{"formula": "monoclinic Ti4VS8", "sg": "C2/m", "xc": "r²SCAN", "intraband plasma frequency [eV]": 2.27, "rms electron group velocity at EF [×10⁵ m/s]": 3.00, "bulk resistivity × electron mean free path [×10⁻¹⁶ Ω m²]": 29.3, "minimum plasma frequency [eV]": 0.73, "largest principal plasma frequency [eV]": 2.86, "resistivity–mean free path product along the best axis [×10⁻¹⁶ Ω m²]": 18.4}
{"formula": "orthorhombic CrBAsO", "sg": "Pmc21", "xc": "r²SCAN", "intraband plasma frequency [eV]": 2.40, "rms electron group velocity at EF [×10⁵ m/s]": 4.33, "bulk resistivity × electron mean free path [×10⁻¹⁶ Ω m²]": 44.1, "minimum plasma frequency [eV]": 0.85, "largest principal plasma frequency [eV]": 3.96, "resistivity–mean free path product along the best axis [×10⁻¹⁶ Ω m²]": 18.4}
{"formula": "cubic CaNi4Sn12", "sg": "Im-3", "xc": "r²SCAN", "intraband plasma frequency [eV]": 3.45, "rms electron group velocity at EF [×10⁵ m/s]": 4.94, "bulk resistivity × electron mean free path [×10⁻¹⁶ Ω m²]": 22.2}
{"formula": "rhombohedral Hf2InN", "sg": "R-3m", "xc": "r²SCAN", "intraband plasma frequency [eV]": 4.25, "rms electron group velocity at EF [×10⁵ m/s]": 5.82, "bulk resistivity × electron mean free path [×10⁻¹⁶ Ω m²]": 16.9, "minimum plasma frequency [eV]": 4.14, "largest principal plasma frequency [eV]": 4.30, "resistivity–mean free path product along the best axis [×10⁻¹⁶ Ω m²]": 16.6}
{"formula": "orthorhombic La3Zn2Ga3", "sg": "Cmcm", "xc": "r²SCAN", "intraband plasma frequency [eV]": 1.51, "rms electron group velocity at EF [×10⁵ m/s]": 2.97, "bulk resistivity × electron mean free path [×10⁻¹⁶ Ω m²]": 69.7, "minimum plasma frequency [eV]": 1.32, "largest principal plasma frequency [eV]": 1.62, "resistivity–mean free path product along the best axis [×10⁻¹⁶ Ω m²]": 58.2}
{"formula": "tetragonal Rh2TaGa", "sg": "I4/mmm", "xc": "r²SCAN", "intraband plasma frequency [eV]": 3.00, "rms electron group velocity at EF [×10⁵ m/s]": 4.16, "bulk resistivity × electron mean free path [×10⁻¹⁶ Ω m²]": 28.2, "minimum plasma frequency [eV]": 1.87, "largest principal plasma frequency [eV]": 4.47, "resistivity–mean free path product along the best axis [×10⁻¹⁶ Ω m²]": 14.8}
{"formula": "Ca8PdAu5", "sg": "I-4", "xc": "r²SCAN", "intraband plasma frequency [eV]": 2.86, "rms electron group velocity at EF [×10⁵ m/s]": 3.65, "bulk resistivity × electron mean free path [×10⁻¹⁶ Ω m²]": 24.0, "minimum plasma frequency [eV]": 2.70, "largest principal plasma frequency [eV]": 2.93, "resistivity–mean free path product along the best axis [×10⁻¹⁶ Ω m²]": 23.1}
{"formula": "orthorhombic Co2NiGa", "sg": "Cmcm", "xc": "r²SCAN", "intraband plasma frequency [eV]": 2.67, "rms electron group velocity at EF [×10⁵ m/s]": 2.33, "bulk resistivity × electron mean free path [×10⁻¹⁶ Ω m²]": 17.6, "minimum plasma frequency [eV]": 2.09, "largest principal plasma frequency [eV]": 3.03, "resistivity–mean free path product along the best axis [×10⁻¹⁶ Ω m²]": 14.3}
{"formula": "Ba2CuGe3", "sg": "Fmmm", "xc": "r²SCAN", "intraband plasma frequency [eV]": 1.11, "rms electron group velocity at EF [×10⁵ m/s]": 3.06, "bulk resistivity × electron mean free path [×10⁻¹⁶ Ω m²]": 126, "minimum plasma frequency [eV]": 0.88, "largest principal plasma frequency [eV]": 1.35, "resistivity–mean free path product along the best axis [×10⁻¹⁶ Ω m²]": 95.5}
{"formula": "monoclinic Sc6Ge2SiSe3", "sg": "C2/m", "xc": "r²SCAN", "intraband plasma frequency [eV]": 2.45, "rms electron group velocity at EF [×10⁵ m/s]": 5.54, "bulk resistivity × electron mean free path [×10⁻¹⁶ Ω m²]": 47.1, "minimum plasma frequency [eV]": 2.22, "largest principal plasma frequency [eV]": 2.60, "resistivity–mean free path product along the best axis [×10⁻¹⁶ Ω m²]": 41.8}
{"formula": "orthorhombic PdCu2Au2", "sg": "Cmc21", "xc": "r²SCAN", "intraband plasma frequency [eV]": 6.12, "rms electron group velocity at EF [×10⁵ m/s]": 8.17, "bulk resistivity × electron mean free path [×10⁻¹⁶ Ω m²]": 11.2, "minimum plasma frequency [eV]": 5.87, "largest principal plasma frequency [eV]": 6.55, "resistivity–mean free path product along the best axis [×10⁻¹⁶ Ω m²]": 10.3}
{"formula": "trigonal Pt2Bi3Te", "sg": "P-3m1", "xc": "r2SCAN+rVV10", "intraband plasma frequency [eV]": 4.54, "rms electron group velocity at EF [×10⁵ m/s]": 6.72, "bulk resistivity × electron mean free path [×10⁻¹⁶ Ω m²]": 17.9, "minimum plasma frequency [eV]": 3.93, "largest principal plasma frequency [eV]": 4.81, "resistivity–mean free path product along the best axis [×10⁻¹⁶ Ω m²]": 16.3}
{"formula": "tetragonal ScAgGe2", "sg": "P4/mmm", "xc": "r²SCAN", "intraband plasma frequency [eV]": 6.20, "rms electron group velocity at EF [×10⁵ m/s]": 7.83, "bulk resistivity × electron mean free path [×10⁻¹⁶ Ω m²]": 10.6, "minimum plasma frequency [eV]": 6.04, "largest principal plasma frequency [eV]": 6.50, "resistivity–mean free path product along the best axis [×10⁻¹⁶ Ω m²]": 9.18}
{"formula": "hexagonal ZrTiCSe", "sg": "P63mc", "xc": "r²SCAN", "intraband plasma frequency [eV]": 2.71, "rms electron group velocity at EF [×10⁵ m/s]": 4.16, "bulk resistivity × electron mean free path [×10⁻¹⁶ Ω m²]": 32.4, "minimum plasma frequency [eV]": 2.17, "largest principal plasma frequency [eV]": 2.93, "resistivity–mean free path product along the best axis [×10⁻¹⁶ Ω m²]": 27.0}
{"formula": "TiGe2", "sg": "Cmcm", "xc": "r²SCAN", "intraband plasma frequency [eV]": 2.96, "rms electron group velocity at EF [×10⁵ m/s]": 4.49, "bulk resistivity × electron mean free path [×10⁻¹⁶ Ω m²]": 26.7, "minimum plasma frequency [eV]": 1.91, "largest principal plasma frequency [eV]": 3.43, "resistivity–mean free path product along the best axis [×10⁻¹⁶ Ω m²]": 20.4}
{"formula": "Mo6FeNi3N2", "sg": "P21", "xc": "r²SCAN", "intraband plasma frequency [eV]": 1.41, "rms electron group velocity at EF [×10⁵ m/s]": 1.24, "bulk resistivity × electron mean free path [×10⁻¹⁶ Ω m²]": 33.4, "minimum plasma frequency [eV]": 1.29, "largest principal plasma frequency [eV]": 1.54, "resistivity–mean free path product along the best axis [×10⁻¹⁶ Ω m²]": 28.5}